DFT results

| formula | case | theory | remark | result |
|---|---|---|---|---|
| interstitial O2 molecule in a-InGaZnO of composition In:Ga:Zn = 1:3:2 | at the edge of a void, where it stays an S = 1 O2 molecule at net charge 0, neither O attached to a metal, electron chemical potential at the CBM, O2 gas reservoir | DD-PBE0 | a learned potential made the glass; not checked against measurements, and a related check on crystals missed; without dispersion; one site in one model | formation energy (charge 0) 0.86 eV; formation energy (charge -1) -0.30 eV; formation energy (charge -2) -1.53 eV |
| SiH3SiH2 adsorbed on Ru(0001) precovered with 11.8 Si per nm² | 1.02 nm² cell | optB88-vdW//rev-vdW-DF2 | the same calculation in rev-vdW-DF2 missed its lab check on clean surfaces; the surface itself rearranges; the layer rearranges into a lower form than its reference | formation energy (against SiH4(g) and H2(g)) -1.07 eV |
| MoF2 adsorbed on Mo(110) precovered with 8.0 N per nm² | 1.12 nm² cell | RPBE//rev-vdW-DF2 | the same calculation in rev-vdW-DF2 missed its lab check on clean surfaces; the surface itself rearranges | formation energy (against Mo(s), HF(g) and H2(g)) -1.42 eV; change in adsorption energy from the clean surface (positive if weaker) 0.00 eV |
| Ti(NH)Cl* on N/Ti-terminated TiN(100) | - | RPBE//rev-vdW-DF2 | the same calculation in rev-vdW-DF2 missed its lab check | formation energy (against Ti(s), HCl(g), NH3(g) and H2(g)) -1.56 eV |
| TaCp adsorbed on N-terminated ε-TaN(10-11) | - | RPBE//rev-vdW-DF2 | the same calculation in rev-vdW-DF2 missed its lab check | formation energy (against Ta(s), CH4(g) and H2(g)) 5.40 eV |
| an interstitial N2 molecule in amorphous In-Ga-Zn oxide (In:Ga:Zn = 3:2:1) | at a site beside a void where it rests at charge 0 as an N2 molecule, with N bonded to Zn at 2.43 Å, and N bonded to no metal, Fermi level at the conduction band minimum, against N2 gas | HSE06 (relaxed in HSE06) | a learned potential made the glass; not checked against measurements; without dispersion; one site in one model | formation energy (charge 0) 1.57 eV |
| CHNC adsorbed on Co/Si-terminated CoSi(100) | - | rev-vdW-DF2 | this method missed its lab check | formation energy (against CH4(g), NH3(g) and H2(g)) 3.64 eV |
| P2 surface species on a NbSi2(10-12) slab with silicon termination | - | optB88-vdW//rev-vdW-DF2 | the same calculation in rev-vdW-DF2 missed its lab check; the surface itself rearranges | formation energy (against PH3(g) and H2(g)) -2.67 eV |
| interstitial H near the interface of amorphous Al2O3 on amorphous InGaZnO4 | 2.2 Å into the amorphous InGaZnO4 from interface 2, bonded to 1 O at charge +1, bonded to 1 In at charge -1, Fermi level at the VBM of amorphous InGaZnO4, against H2 molecules | HISS | one site in one model; not checked against measurements | formation energy (charge +1) -3.84 eV; formation energy (charge -1) 4.20 eV |
| a-Ga-Zn-O (Ga:Zn = 1:2) containing an Cl_i defect | at a site where it rests at charge -1 as a chloride ion, with Cl bonded to Zn at 2.27 Å, Fermi level at the conduction band minimum, against ½Cl2 | HISS | a learned potential made the glass; not checked against measurements; one site in one model | formation energy (charge -1) -2.33 eV |
| CH2CCC adsorbed on Sc/Si-terminated ScSi(010) (axes c < a < b) | - | optB88-vdW//rev-vdW-DF2 | the same calculation in rev-vdW-DF2 missed its lab check | formation energy (against CH4(g) and H2(g)) 5.34 eV |
| N-doped amorphous In-Zn-O (one N_O, In:Zn = 1:1) | former O site (originally Zn/Zn/In/Zn neighbors at 1.93/1.95/2.05/2.18 Å), EF at CB edge, vs. 1/2 N2 and 1/2 O2 | r2SCAN | a learned potential made the glass; not checked against measurements, and a related check on crystals missed; one site in one model; in a larger cell the conduction band may take its electrons | formation energy (charge -1) 4.51 eV |
| interstitial N2 molecule in a-InGaZnO of composition In:Ga:Zn = 5:1:3 | average over void-adjacent sites, EF = EC, referenced to gas-phase N2 | HSE06 (relaxed in HSE06) | a learned potential made the glass; not checked against measurements; without dispersion | formation energy (charge 0) 1.56 eV |
| N_O in amorphous In-Ga-Zn-O (In:Ga:Zn = 3:1:1) | threefold O site in the pristine host with Zn at 1.92 Å and In at 2.06 and 2.08 Å, EF = EC, ½N2 and ½O2 as references | r2SCAN | a learned potential made the glass; not checked against measurements, and a related check on crystals missed; one site in one model | formation energy (charge +1) 5.20 eV; formation energy (charge -1) 4.11 eV |
| CHOH surface species on a TaSi2(10-12) slab with silicon termination | - | RPBE//rev-vdW-DF2 | the same calculation in rev-vdW-DF2 missed its lab check; the surface itself rearranges | formation energy (against CH4(g), H2O(g) and H2(g)) 2.23 eV |
| interstitial Cl in amorphous Ga2O3 | at a site where it rests at charge -1 as a chloride ion, with Cl bonded to Ga at 2.35 Å, Ga at 2.55 Å, Fermi level at the conduction band minimum, against ½Cl2 | DD-PBE0 | a learned potential made the glass; not checked against measurements; one site in one model | formation energy (charge -1) -1.25 eV |
| AlH(CH3) adsorbed on Al/Ir-terminated IrAl(110) | - | rev-vdW-DF2 | this method missed its lab check; a bond is so stretched that an adsorbate may be little more than its pieces | formation energy (against Al(s) and CH4(g)) -1.83 eV |
| W(110) with adsorbed cyclo-CCHCHCHCH | - | rev-vdW-DF2 | this method missed its lab check | formation energy (against CH4(g) and H2(g)) 3.96 eV |
| Al(iPr-amd)Cl adsorbed on Al/Ni-terminated NiAl(110) | iPr-amd: N,N'-diisopropylacetamidinate | rev-vdW-DF2 | this method missed its lab check | formation energy (against Al(s), CH4(g), NH3(g), HCl(g) and H2(g)) 2.85 eV |
| O_i defect in amorphous In-Ga-Zn oxide, cation ratio In:Ga:Zn = 2:3:1 | where the defect of charge 0 is a peroxide species, first O coordinated to Ga at 1.94 Å and In at 2.12 Å, second to Ga at 2.00 Å and In at 2.61 Å, EF at the bottom of the conduction band, with respect to 1/2 O2 | DD-PBE0 | a learned potential made the glass; not checked against measurements, and a related check on crystals missed; one site in one model; includes a lasting rearrangement of the glass | formation energy (charge -2) -2.67 eV |
| cyclo[C(CH2CH3)(SiI)CHCHCHCH] adsorbed on Si-terminated CoSi2(111) | - | RPBE//rev-vdW-DF2 | the same calculation in rev-vdW-DF2 missed its lab check | formation energy (against CH4(g), SiH4(g), HI(g) and H2(g)) 7.79 eV |
| incorporated water (one molecule, as H2O or two hydroxyls) in InGaZnO4 glass cooled at 3 K ps⁻¹ | at a site beside a void where it rests at charge 0 as two hydroxyls, with O bonded to Ga at 1.92 Å, Zn at 1.96 Å, and O bonded to Ga at 1.92 Å, Zn at 2.06 Å, In at 2.28 Å, Fermi level at the conduction band minimum, against water vapour | HSE06 | a learned potential made the glass; not checked against measurements, and a related check on crystals missed; without dispersion; one site in one model | formation energy (charge 0) -1.28 eV |
| AlBr2* on Al/Sc-terminated Al3Sc(111) | - | r2SCAN+rVV10//rev-vdW-DF2 | the same calculation in rev-vdW-DF2 missed its lab check | formation energy (against Al(s), HBr(g) and H2(g)) -3.51 eV |
| interstitial H in the Si3N4/Si(001) interface region | 0.5 Å into the Si from interface 1, bonded to 1 N at charge +1, bonded to 2 Si at charge -1, Fermi level at the VBM of Si, against H2 molecules | r2SCAN | one site in one model; the H stays a proton, with its electrons on the stack's own atoms; not checked against measurements | formation energy (charge 0) 1.07 eV |